DFT results

Calculations on a surface O atom (bonded to 3 Al, and to Al of the adsorbate; 2.6 Å below the adsorbate-free surface's top heavy atom; one of 2 alike) beside the adsorbed product of the step O-H* + AlMe2(OiPr) → O-AlMe(OiPr)* + CH4 on chlorinated α-Al2O3(0001), with 5.1 terminal Cl and 5.1 bridging OH per nm² (coverage = 0.73/nm2) with PBEsol ΔSCF on r2SCAN+rVV10 geometries (remark: its lab check passed, but had no case like this; the product may have lower forms) yield a binding energy E_b of the oxygen 1s level with respect to the vacuum level of the surface without adsorbates (calibrated to one measured line) of 538.65 eV and an O 1s BE shift from the substrate signal of 0.60 eV.